| Formula | Symmetry | Case | Theory | Remark | Result | measured |
|---|---|---|---|---|---|---|
| Sn3PbO4 | - | 2D slab | PBE | doubtful: it includes the strain energy of another functional's geometry | energy of formation -1.2 eV per atom | - |
| NbO | Pm-3m | neutral H interstitial defect, O-rich environment, 24 atoms per supercell | PBEsol | - | defect formation energy -0.5 eV | - |
| m-HfO2 | - | (010) face, 5.2 Å thick layer | PBE0@PBE | - | computed band gap 4.2 eV | bulk HfO2 (monoclinic, P21/c): band gap = 5.8 eV |
| CoNiSnSi | P4mm | (110) face, 6.8 Å thick layer | PBE | - | surface energy 0.8 J/m² | - |
| TaNbP2 | Imm2 | (010) face, 10.0 Å thick layer | PET-OMAD-S (machine-learned potential) | - | surface energy 2.9 J/m² | - |
| LiCu2Cd | P63/mmc | (10-10) face, 3.7 Å thick layer | PBE | - | computed band gap 0.0 eV | - |
| Mo6IrCu | P4/mmm | - | PET-OMAD-S (machine-learned potential) | doubtful: it relaxed to a cell whose proportions differ from the given one's by over 8% | bulk modulus 250 GPa | - |
| ScBi2SbTe6 | Cm | 2D slab, 2 layers thick | PBE+D3(BJ) | - | mean distance to the nearest neighbour 2.969 Å; height between the outermost atoms 17.56 Å; mean spacing of the layers 10.15 Å | - |